Calculated properties

r2SCAN meta-GGA predicts that NaCaLaF6 [P3] has a total (electronic + ionic) dielectric constant of 9.1.

PET-OMAD-S (machine-learned potential) predicts that MgCdZnO3 [Cm, No. 8] has a polycrystalline shear modulus in the Voigt-Reuss-Hill approximation of 32.58 GPa, an E_Hill of 89.63 GPa, a ν (Hill average) of 0.376, a speed of sound (longitudinal, polycrystalline) of 5.567 km s⁻¹, a transverse sound velocity vt of the polycrystalline aggregate of 2.486 km s⁻¹ and a Debye characteristic temperature from elastic data of 353.9 K.